Computed values

Calculations on the etch step (*Si)2(*SiF)Si• + CH3F(g) → (*Si)2(*SiF)SiF + CH3(g) (the dangling bond taking F from CH3F) on Si(100)-(2×1), with one F on each dimer atom (1.18 nm² cell) with r2SCAN+rVV10 (remark: a structure isn't fully relaxed; its electronic state is in doubt) yield a Si-F distance at the transition state (a bond that the reaction forms) of 1.77 Å, a F-C distance at the transition state (a bond that the reaction breaks) of 1.73 Å and a lower bound on the transition state's imaginary frequency of 999 cm-1.